Calculated properties

[transition-state theory on RPBE//r2SCAN+rVV10] amorphous SiO₂ with a free OH density of 1.4 nm⁻², etch step (*O)SiF3 + HF(g) + HF(g) → *OH + HF(g) + SiF4(g) (HF breaking the last Si-O back bond, with a second HF as the proton's relay; once the site has reacted with 2 HF), scission of the 1.59 Å bond at the Si with starting bonds Si-F 1.56, 1.57, 1.58 Å and Si-O 1.59 Å, in-plane cell area 1.45 nm² (remark: r2SCAN+rVV10 missed its lab check on barriers; a higher saddle may lie on the way; one patch of a glass that a learned potential made; one site of one small amorphous model; the surface is metastable, as it has a lower form): log10 of the elementary-step rate constant in s⁻¹ from the adsorbed state at T = 25 °C = -10.7, log10 of the elementary-step rate constant in s⁻¹ from the adsorbed state at T = 250 °C = -1.2, log10 of the elementary-step rate constant in s⁻¹ from the adsorbed state at T = 600 °C = 3.8
[r2SCAN+rVV10] amorphous HfO2 with 6.7 OH per nm², N atom (bonded to H and 2 C, and to Hf of the surface) of intact adsorbed HNEtMe, coverage 0.84 per nm² (remark: one small patch, and a learned potential made the glass): nitrogen–hydrogen bond length = 1.02 angstrom, shortest N-C bond distance = 1.47 angstrom, longest N-C bond distance = 1.48 angstrom, bond length between adsorbate N and surface Hf = 2.46 angstrom, vertical position with respect to the top non-H surface atom prior to adsorption = -1.1 angstrom
[transition-state theory with Eckart tunneling on PBE0-D3(BJ)//ωB97X-D3(BJ)] gas-phase formation of MoClI₃ and HI from MoI₄ and HCl by protonolysis (remark: the same calculation in ωB97M-V missed its lab check on rates; part of the path wasn't followed, so the barrier may be higher): log10 k_HPL at 100 °C (k in cm³/molecule/s) = -18.3, log10 k_HPL at 200 °C (k in cm³/molecule/s) = -17.1, log10 k_HPL at 300 °C (k in cm³/molecule/s) = -16.3, log10 k_HPL at 400 °C (k in cm³/molecule/s) = -15.7
[r2SCAN] one N atom replacing one O atom in amorphous In-Zn oxide (In:Zn atomic ratio 1:2), Fermi level at Ec, reference states 1/2 N₂ and 1/2 O₂, first shell of the O site before defect formation: Zn 2.00 Å, In 2.08 Å, Zn 2.09 Å, In 2.09 Å (remark: a learned potential made the glass; not checked against measurements, and a related check on crystals missed; one site in one model; may include the glass's own relaxation; a lower form of another sort isn't counted): E_f (q = -1) = 4.30 eV
[r2SCAN with half a core hole] amorphous ternary oxide containing indium and zinc in a mole ratio of 5 to 1, O atom (of a hydroxyl; neighbours Zn at 2.06 Å (which has 4 O), In at 2.23 Å (6 O), In at 2.28 Å (5 O); H at 0.982 Å; 0.98 Å from the defect) at interstitial H (charge +1; as a hydroxyl; nearest metals In at 2.4 Å, Zn at 2.5 Å, In at 2.6 Å, Zn at 2.9 Å and In at 3.2 Å), broadened by 1 eV, energy scale aligned to the experimental peak of ZnO (remark: not checked against measurements; a learned potential made the glass): peak absorption cross section at the oxygen K edge (1st peak out of 2) = 1.16 Mb, X-ray absorption cross-section σ at the 2nd of 2 O K-edge peaks = 0.59 Mb
[HISS] F on N's site with added H near the interface of Al2O3 on GaN(0001), 0.4 Å into the GaN from interface 1, the Ga face, (0001), of GaN against Al2O3 (remark: one site in one model; shallow levels aren't counted; includes a wider rearrangement of the stack): stable charge state at the VBM of GaN = 3 e, most stable defect charge when the Fermi energy is at the bottom of the GaN conduction band = -1 e
[r2SCAN] In-Ga-Zn oxide (amorphous, 3:1:1 metal atomic ratio), In atom (bonded to 5 O; 3.48 Å from the defect) at an O vacancy holding one H (charge +1; as H on metal; the missing O was bonded to 1 In and 2 Ga; nearest metals Ga at 1.9 Å, Ga at 2.2 Å, In at 2.8 Å, In at 3.4 Å and In at 3.5 Å) (remark: not checked against measurements; a learned potential made the glass; without the cell's charged background, about 0.2 eV higher per unit of positive charge; with the core hole its sign may differ): initial-state contribution to the In 1s binding energy shift from the average over In atoms in the defect-free film = -0.29 eV, initial-state In 1s core-level binding energy shift relative to the same atom in the defect-free structure = 0.02 eV
[PBEsol on HSE06 geometries] alpha-quartz GeO2 (P3121), F on O's site next to Y on Ge's site, charge +1, spin 1/2, about C1 symmetry, nucleus: Y with 5 O at 2.00 to 2.76 Å and 1 F at 2.19 Å, part of the defect, 2.63 Å from the atom with the most spin (remark: the isotropic part lacks core polarization): A_iso(⁸⁹Y) = 3.92 MHz, Y-89 axial HFCC b (A∥ = a_iso + 2b) = 0.05 MHz
[HSE06 ΔSCF] monoclinic HfO2(001) on amorphous SiO2, O atom (bonded to 4 Hf at 2.13 to 2.25 Å; 3.0 Å from the defect's centre; 2.7 Å into the monoclinic HfO2 from the interface) at an O vacancy (charge 0; 3.5 Å into the monoclinic HfO2 from the interface) in a stack (remark: atoms' shifts narrowly missed their lab check; one small model of the interface): O 1s binding energy shift with respect to the same atom without the defect = -0.08 eV
[rev-vdW-DF2//r2SCAN+rVV10] SiMe3(NHSiMe3) adsorbed on hydroxylated bixbyite In2O3(111), with 3.4 bridging OH per nm², molecularly adsorbed at 0.56 per nm² (remark: not checked against measurements): E_slab+ads − E_slab − E_ads,free = -0.86 eV
[HSE06] O vacancy–N complex in the interface region of SiO₂ on Si(001), model no. 3, a-SiO₂ side of interface 1, d = 0.4 Å (remark: one site in one model; the defect moves or rebonds away from this site; its rebonding leaves an atom further out short of a bond): net magnetic moment (spin only) in charge state 0 = 1 μ_B, minimum bond length at the N atom (N–Si bond), charge state 0 = 1.737 angstrom, Q(N) from IAO analysis, charge state 0 = -1.10 e, Hirshfeld spin population of the most spin-polarized atom, Si, charge state 0 = 0.49 μ_B
[HSE06] regular As-As bond with added H and F near the interface of Al2O3 on As-terminated In0.5Ga0.5As(001), in the In₀.₅Ga₀.₅As, 1.2 Å away from interface 1 with Al₂O₃, top (001) face, arsenic termination (remark: one site in one model): net magnetic moment (spin only) in charge state 0 = 0.00 μ_B